triclinic Ta$_{2}$Bi$_{2}$O (No. 1) | r²SCAN+rVV10 | E$_{hull}$ (compound itself excluded from the hull) 93 meV atom⁻¹ | E$_{coh}$ 5.73 eV/atom | DOS at the Fermi level 0.48 per eV per atom
trigonal W$_{3}$Sn$_{2}$ (No. 164) | r2SCAN | E$_{hull}$ (compound itself excluded from the hull) 74 meV atom⁻¹ | E$_{coh}$ 6.01 eV/atom | DOS at the Fermi level 0.34 per eV per atom